orthorhombic InAuMg4 [Pmmm]; DFT (r2SCAN); indium electric field gradient (Vzz) 16.5 ×10²¹ V/m²; indium electric field gradient (EFG) asymmetry parameter 0.36; modulus of the indium nuclear quadrupole coupling e²Qq/h 307 MHz; In NQR frequency ν_NQR (highest line) 50.7 MHz
tetragonal ordered Mg0.5Zn2.5Zr2 [P4/mmm]; DFT (r2SCAN); elastic stiffness C11 121 GPa; elastic stiffness C12 81.3 GPa; elastic stiffness C13 87.2 GPa; elastic stiffness C33 123 GPa; elastic stiffness C44 60.6 GPa; elastic stiffness C66 71.4 GPa
Gd3AuO6 [P-1]; DFT (r2SCAN); elastic stiffness C44 57.5 GPa; elastic stiffness C55 76.4 GPa; elastic stiffness C66 54.7 GPa; elastic stiffness C14 5.9 GPa; elastic stiffness C15 -10.2 GPa; elastic stiffness C16 -4.8 GPa
orthorhombic URa2O3N [Immm]; DFT (r2SCAN); electron DOS mass mde 1.4 m_e; 300 K effective density of conduction-band states NC 4.3e+19 cm^-3; separation between the lowest conduction band and the next one of the same spin 0.06 eV; density-of-states mass md* for holes 32 m_e; Nv at 300 K 4.5e+21 cm^-3; energy separation to the next valence band of the same spin 0.78 eV
rhombohedral Al8Pd6Mg [R-3]; DFT (r2SCAN); per-atom electron population of the occupied Pd(4d) states 9.4; EF-referenced center of mass of the occupied Pd 4d partial DOS -4.10 eV; per-atom electron population of the occupied Al(3p) states 2.2; EF-referenced center of mass of the occupied Al 3p partial DOS -3.50 eV
La6Co13Pb [I4/mcm]; DFT (r2SCAN); magnetic moment on the lead atom -0.04 μB
ZrPt5Ga [P4/mmm]; DFT (r2SCAN); average net Bader charge per Zr atom 1.97 e; average net Bader charge per Pt atom -0.56 e; average net Bader charge per Ga atom 0.84 e
tetragonal Al8Ni4Zr [I4/mmm]; DFT (r2SCAN); elastic stiffness C11 305 GPa; elastic stiffness C12 83.1 GPa; elastic stiffness C13 66.6 GPa; elastic stiffness C33 282 GPa; elastic stiffness C44 77.3 GPa; elastic stiffness C66 102 GPa
cubic SnCu5 [F-43m]; DFT (r2SCAN); absorption cross section per particle volume (C_abs/V) for a small sphere immersed in water, 400 to 700 nm 16 μm²/μm³; absorption cross section per particle volume (C_abs/V) for a small sphere immersed in water, 700 to 1350 nm 4.8 μm²/μm³
Rb2CrPu3O12 [C2/m]; r2SCAN+U; average net Bader charge per Rb atom 0.92 e; average net Bader charge per Cr atom 1.98 e; average net Bader charge per Pu atom 2.72 e; average net Bader charge per O atom -1.00 e
orthorhombic PtBa3S2 [Immm]; r2SCAN+rVV10; b-axis hole mass mh,b 0.26 m_e; hole effective mass along the a axis 5.1 m_e; hole effective mass along c 11 m_e
tetragonal AuAgPdCa [I-4m2]; DFT (r2SCAN); unscreened plasma frequency 5.51 eV; square root of the mean-square Fermi velocity 9.35 ×10⁵ m/s; electrical resistivity times electron MFP 15.4 ×10⁻¹⁶ Ω m²; lowest plasma frequency ωp 5.40 eV; highest plasma frequency ωp in any direction 5.74 eV; resistivity × MFP along the best axis 13.4 ×10⁻¹⁶ Ω m²
HoWC2 [Pnma]; DFT (r2SCAN) (remark: 4f levels left out); theoretical band gap 0.00 eV
YCo4Sb2 [P42/mnm]; DFT (r2SCAN); mean Bader basin volume V_Bader of Y 15.4 Å³; mean Bader basin volume V_Bader of Co 13.1 Å³; mean Bader basin volume V_Bader of Sb 24.2 Å³
orthorhombic ordered PtSn0.5Ge0.5 [Pmmn]; DFT (r2SCAN); shear modulus 47.9 GPa; Young's modulus E 130 GPa; Poisson's ratio σ 0.36; ρ 12.9 g cm⁻³; bulk modulus under hydrostatic loading 152 GPa; universal anisotropy index (5G_V/GR + KV/KR − 6) 1.7
AgCd2WO6 [C2/m]; DFT (r2SCAN); Ag-projected spin moment magnitude from a calculation with spin-orbit coupling 0.42 μB
cubic Pt4Na3Ge4 [I-43m]; DFT (r2SCAN); N(EF) including spin-orbit coupling 0.28 per eV per atom
La3ScS6 [R-3]; r2SCAN+rVV10; CBM effective mass 3.00 m_e
orthorhombic Cu5Pd2Fe [Pbam]; DFT (r2SCAN); Fe–Pd nearest-neighbor distance 2.57 Å; Cu–Cu nearest-neighbor distance 2.58 Å
orthorhombic PtNi3 [Pmm2]; DFT (r2SCAN); unscreened plasma frequency 5.68 eV; square root of the mean-square Fermi velocity 3.59 ×10⁵ m/s; electrical resistivity times electron MFP 7.17 ×10⁻¹⁶ Ω m²; lowest plasma frequency ωp 5.24 eV; highest plasma frequency ωp in any direction 6.28 eV; resistivity × MFP along the best axis 5.76 ×10⁻¹⁶ Ω m²
monoclinic Tl4Sb2S5 [Cm]; r2SCAN+rVV10; mh at 2° to [001] 0.62 m_e; b-axis hole mass mh,b 0.91 m_e; mh at 2° to the (100) plane normal 0.94 m_e
rhombohedral CuCo2La [R-3m]; DFT (r2SCAN); per-atom electron population of the occupied Cu(3d) states 9.7; EF-referenced center of mass of the occupied Cu 3d partial DOS -3.23 eV
triclinic CeNaP2S6 [P-1]; DFT (r2SCAN); sodium electric field gradient (Vzz) 0.75 ×10²¹ V/m²; sodium electric field gradient (EFG) asymmetry parameter 0.91; modulus of the sodium nuclear quadrupole coupling e²Qq/h 1.89 MHz; Na NQR frequency ν_NQR (highest line) 1.07 MHz
tetragonal MgYSb [I4/mmm]; r2SCAN+rVV10; mean Bader basin volume V_Bader of Y 18.2 Å³; mean Bader basin volume V_Bader of Mg 11.6 Å³; mean Bader basin volume V_Bader of Sb 44.5 Å³